{"compound": "CaMg2Al2N4", "space_group": "Cm", "method": "HSE", "electronic contribution to the dielectric constant": 4.59, "RI": 2.14, "linear birefringence": 0.052, "reflectance in the transparent region below the gap": 0.132, "αe [Å³ per formula unit]": 14.0}
{"compound": "K2C4O2S2·2H2O", "space_group": "No. 14", "method": "HSE", "electronic contribution to the dielectric constant": 3.35, "RI": 1.83, "linear birefringence": 0.534, "reflectance in the transparent region below the gap": 0.086, "αe [Å³ per formula unit]": 23.5}
{"compound": "YCu2ScO4", "space_group": "P-3m1", "method": "HSE", "electronic contribution to the dielectric constant": 4.38, "RI": 2.09, "linear birefringence": 0.155, "reflectance in the transparent region below the gap": 0.125, "αe [Å³ per formula unit]": 14.2}
{"compound": "Co1 Cr1 Mg1 S4", "space_group": "No. 74", "method": "r²SCAN and HSE06", "electronic contribution to the dielectric constant": 7.42, "ionic permittivity": 2.22, "RI": 2.72, "linear birefringence": 0.151, "reflectance in the transparent region below the gap": 0.214, "αe [Å³ per formula unit]": 20.2}
{"compound": "In2 S1 Te2", "space_group": "No. 109", "method": "r²SCAN and r²SCAN+rVV10", "electronic contribution to the dielectric constant": 5.76, "ionic permittivity": 2.93, "RI": 2.40, "linear birefringence": 0.084, "reflectance in the transparent region below the gap": 0.170, "αe [Å³ per formula unit]": 29.1}
{"compound": "As1 S6 Sb3", "space_group": "No. 36", "method": "r²SCAN and r²SCAN+rVV10", "remark": "has imaginary modes", "electronic contribution to the dielectric constant": 8.30, "RI": 2.88, "linear birefringence": 0.055, "reflectance in the transparent region below the gap": 0.235, "αe [Å³ per formula unit]": 45.7, "frequency of the highest polar LO mode [cm-1]": 376}
{"compound": "anhydrous cadmium sulfate", "space_group": "No. 63", "method": "r²SCAN", "electronic contribution to the dielectric constant": 2.80, "ionic permittivity": 7.03, "RI": 1.67, "linear birefringence": 0.011, "reflectance in the transparent region below the gap": 0.063, "αe [Å³ per formula unit]": 7.06}
{"compound": "Rb2Pd(NO2)2Cl2", "space_group": "Cmce", "method": "r²SCAN", "remark": "has imaginary modes", "electronic contribution to the dielectric constant": 3.25, "RI": 1.80, "linear birefringence": 0.120, "reflectance in the transparent region below the gap": 0.082, "αe [Å³ per formula unit]": 23.0, "frequency of the highest polar LO mode [cm-1]": 1433}
{"compound": "1T-HfSe2", "space_group": "P-3m1", "measured": "electronic permittivity = 8.05 (CdI2 type, in the basal plane, 298 K, infrared reflectance), refractive index = 2.84", "method": "r²SCAN and r²SCAN+rVV10", "electronic contribution to the dielectric constant": 9.49, "ionic permittivity": 21.8, "RI": 3.08, "linear birefringence": 0.942, "reflectance in the transparent region below the gap": 0.260, "αe [Å³ per formula unit]": 13.3}
{"compound": "lithium indium pyrophosphate", "space_group": "No. 4", "method": "HSE", "electronic contribution to the dielectric constant": 2.53, "RI": 1.59, "linear birefringence": 0.016, "reflectance in the transparent region below the gap": 0.052, "αe [Å³ per formula unit]": 11.2}
{"compound": "Tb3CuSiS7", "space_group": "P63", "method": "r²SCAN", "electronic contribution to the dielectric constant": 6.90, "ionic permittivity": 8.19, "RI": 2.63, "linear birefringence": 0.063, "reflectance in the transparent region below the gap": 0.201, "αe [Å³ per formula unit]": 38.3}
{"compound": "As3 Ge1 Si2", "space_group": "No. 12", "method": "HSE", "electronic contribution to the dielectric constant": 10.1, "RI": 3.17, "linear birefringence": 0.473, "reflectance in the transparent region below the gap": 0.271, "αe [Å³ per formula unit]": 24.9}
{"compound": "Ca2NH", "space_group": "Fd-3m", "method": "r²SCAN", "electronic contribution to the dielectric constant": 4.83, "ionic permittivity": 10.8, "RI": 2.20, "linear birefringence": 0.000, "reflectance in the transparent region below the gap": 0.140, "αe [Å³ per formula unit]": 8.53}
{"compound": "monoclinic digallium trisulfide", "measured": "size of the birefringence = 0.0239 (β, monoclinic, single crystal); Ga2S3 (γ, F-43m): electronic permittivity = 5.8 (298 K, infrared reflectivity)", "method": "r²SCAN", "electronic contribution to the dielectric constant": 5.57, "ionic permittivity": 3.51, "RI": 2.36, "linear birefringence": 0.044, "reflectance in the transparent region below the gap": 0.164, "αe [Å³ per formula unit]": 15.7}
{"compound": "Ba1 Cu2 F2 Se2 Sr1", "space_group": "No. 99", "method": "r²SCAN", "electronic contribution to the dielectric constant": 5.42, "ionic permittivity": 7.29, "RI": 2.33, "linear birefringence": 0.396, "reflectance in the transparent region below the gap": 0.159, "αe [Å³ per formula unit]": 21.9}
{"compound": "Mg3NiO4", "space_group": "Pm-3m", "method": "PBEsol+U", "electronic contribution to the dielectric constant": 3.93, "ionic permittivity": 6.72, "RI": 1.98, "linear birefringence": 0.000, "reflectance in the transparent region below the gap": 0.108, "αe [Å³ per formula unit]": 8.74}